Calculated properties

1. SiH3N(CH3)2* ⟶ SiH2N(CH3)2* + H* on a 7.6 nm⁻² Cl-precovered, Si-terminated IrSi(011) surface (b < a < c), periodic surface cell of 1.57 square nanometres: rev-vdW-DF2 (remark: this method missed its lab check on clean surfaces' barriers; the layer rearranges into a higher form than its reference, and a lower one may exist; any barrier to entering the layer is left out) apparent activation energy relative to the gas-phase reactant -0.02 eV
2. hexagonal zinc oxide in P6_3mc, Cd_Zn at a c-type screw threading dislocation, b = [0001], u = [0001], lowest-energy core of those found, linear defect density 1/(10.4 Å): r2SCAN (remark: this method missed its lab check in Si) defect–dislocation binding energy for q = 0, positive for attraction 1.14 eV
3. substitutional Hf replacing one Ti atom at a depth of 0.2 Å beneath the TiN(100) surface: rev-vdW-DF2 (remark: this method missed its lab check on pure metals) E_f(Hf_Ti) with respect to solid Hf and Ti -0.19 eV, segregation energy ΔE_seg referenced to a like site 4.2 Å beneath the surface (negative values favour this site) -0.45 eV
4. interstitially incorporated O close to where the HfO2/SiO2 stack meets a strained Si0.75Ge0.25(001) layer pseudomorphic to Si, 0.9 Å deep in a-SiO2 from interface 1 (top (001) surface of Si0.75Ge0.25), bonded to 2 Si at q = 0, to 2 Si at q = -2: HSE06 (remark: one site in one model; a metastable level; its rebonding leaves an atom further out short of a bond; the defect moves or rebonds away from this site; not converged with the cell's size; this method missed its lab check) Franck–Condon (vertical) charge transition level, 0 → -1, above the Si0.75Ge0.25 valence band edge 0.72 eV, relaxation energy after the vertical transition from charge 0 to -1 0.16 eV, Franck–Condon (vertical) charge transition level, -1 → 0, above the Si0.75Ge0.25 valence band edge 0.41 eV, relaxation energy after the vertical transition from charge -1 to 0 0.14 eV, ΔQ between the relaxed geometries of charge states 0 and -1 1.8 amu^½ Å
5. H2* + Cl* → HCl* + H* at the (110) facet of RhAl terminated by both Al and Rh, with 6.9 Cl per nm² already preadsorbed, periodic surface cell of 1.01 square nanometres: optB88-vdW//rev-vdW-DF2 (remark: not checked against measurements; an adsorbed state may be short-lived) reaction energy with each species adsorbed separately 0.59 eV
6. ordered Hf0.5Zr0.5O2 in P-1, Pd interstitial defect, alloy with ordered site occupancies: r²SCAN with HSE06 band edges (remark: a lower state may be missing) highest stable defect charge state 3 e
7. amorphous indium zinc oxide with an atomic In:Zn ratio of 5:1, In atom (bonded to 6 O; 2.76 Å from the defect) at interstitial H (charge -1; as a hydroxyl; nearest metals In at 2.4 Å, In at 2.7 Å, In at 2.8 Å, In at 2.8 Å and Zn at 3.2 Å): r2SCAN (remark: not checked against measurements; a learned potential made the glass; it may ionize in a larger cell; metals trap two of the electrons, and in HSE06 such forms are almost never as stable as charge +1; includes a lasting rearrangement of the glass; without the cell's charged background, about 0.2 eV higher per unit of positive charge; with the core hole its sign may differ) initial-state ΔBE(In 1s) vs. the In mean in the defect-free film -0.09 eV, change in the atom's initial-state In 1s binding energy on introducing the defect 0.07 eV
8. F2 adsorption complex on clean Pd(111), coverage 0.95 per nm², reacted: split into 2 × F (on Pd), 1 F-F bond opened: r²SCAN+rVV10 minimum F-Pd distance between adsorbate F and surface Pd 2.21 Å
9. diamond(100)-(2×1), with one H on each dimer atom, after replacing 15.8 H per nm² by F, removal of one surface atom as CF2(g), 1.01 nm² cell: rev-vdW-DF2//r²SCAN+rVV10 (remark: not checked against measurements; an upper bound; its electronic state is in doubt) removal energy of the most easily removed site found, with surface species providing any ligands 8.19 eV
10. cubic niobium monocarbide in Fm-3m, Be diffusion by exchange with a vacancy, Nb-site substitutional–vacancy pair, vacancy also on the Nb site: RPBE on r²SCAN geometries (remark: the same calculation in r2SCAN missed its lab check; the ideal crystal is unstable in this method) activation energy of diffusion at a fixed vacancy concentration 3.10 eV
11. wz-ZnS with a cation-site Cd concentration of 41.7%, σ = 0, monodomain, single SQS configuration, Zn28Cd20S48: HSE06 (remark: not checked against measurements) piezoelectric coefficient e33 0.27 C m⁻², piezoelectric coefficient e31 -0.17 C m⁻², piezoelectric coefficient e15 -0.13 C m⁻², piezoelectric stress constant e31,f of a clamped thin film -0.27 C m⁻²
12. gaseous Cr(C2H4)(CO)5, name: pentacarbonyl(ethylene)chromium: ωB97X-D3(BJ) Hirshfeld charge on Cr 0.21 e, Hirshfeld partial charge on the coordinated ethylene 0.04 e, Hirshfeld q_min(CO ligand) -0.07 e, max. signed Hirshfeld charge on one CO ligand -0.04 e